Calculated properties

We ran ωB97X-D3(BJ) on gaseous [CuH]2 (name: copper monohydride dimer) and found that its lowest net atomic charge on Cu from Hirshfeld population analysis is 0.08 e, its maximum Hirshfeld atomic charge q_max(Cu) is 0.37 e, its lowest net atomic charge on H from Hirshfeld population analysis is -0.27 e and its maximum Hirshfeld atomic charge q_max(H) is -0.18 e.